DFT results

Calculations on SrHfN<sub>2</sub> (P4/nmm) with PBEsol, with HSE06's band energies yield a relative contribution of acoustic phonons to the resistivity for conduction electrons, to the nearest 5 per cent of 5 %, an electron transport relaxation time τ<sub>e</sub> of 15 fs, an electron mobility along the highest-mobility axis (full matrix elements) of 120 cm²/(V s), an absolute value of the Seebeck coefficient S at n = 10¹⁸ cm⁻³ (n-type, same model) of 420 uV/K, a m*<sub>DOS</sub> (electrons, HSE06 bands) of 0.98 m0 and a basal-plane electron mobility (tetragonal, trigonal or hexagonal crystal) of 120 cm²/(V s).